At the DFT-PBE level, BaCd2Sb2 in P-3m1 shows an E_form of -0.55 eV atom⁻¹.

According to DFT-PBE, a neutral S_{Os} center in pyrite-type osmium(IV) sulfide (S-rich case, periodic cell with 24 atoms) has a ΔEf of 3.34 eV.

At the PET-OMAD-S (machine-learned potential) level, SnSeS in Imma shows a cell volume per atom of 24.5 A^3/atom.

At the DFT-PBE level, a C_{N} center (site 4 of 4) in α-trisilicon tetranitride in P31c (sublattice concentration 1/16) (remark: doubtful: it includes the strain energy of another functional's geometry) shows a substitution energy E_sub of 3.55 eV.

At the DFT-r2SCAN level, a (11-20)-oriented Y2CH2 surface in P-3m1 (7.3 Å thick) (remark: doubtful: it includes the strain energy of another functional's geometry) shows a surface formation energy of 1.57 J/m².

According to CHGNet 0.3.0 (machine-learned potential), a (001)-oriented B27-titanium monoboride surface (9.1 Å thick) has a surface formation energy of 2.14 J/m².

According to DFT-PBE, V3Co in Pm-3n has a D(E) averaged from about 0.4 eV below to about 0.4 eV above EF of 0.975 states/eV per atom.

According to DFT-r2SCAN, an Ag_{Pb} center in CaBi2Pb in P4/mmm (12.5% Ag doping) has a cell length a of 5.106 Å, a unit cell dimension c of 4.641 Å, a ⟨d⟩ from the doped site to its 12 NNs of 3.401 Å and a ΔV_atom/V_atom of -1.482 %.

At the DFT-r2SCAN level, In5AlAs5P in Pmm2 shows a cell volume per atom of 27.0 A^3/atom.

According to PET-OMat-S (machine-learned potential), a neutral Se vacancy (site 2 of 3) in Mg2SSe in Cm (36-atom cell, from the pure elements) has a ΔEf of 3.87 eV.

According to SevenNet-0 (machine-learned potential), the (10-10) surface of MgNi2O3 in P-3m1 (7.7 Å film) has a surface formation energy of 2.29 J/m².

According to DFT-r2SCAN, a (110)-oriented B2 ruthenium monoaluminide surface (12.5 Å thick) has a D(E) averaged from about 0.2 eV below to about 0.2 eV above EF of 0.837 states/eV per atom.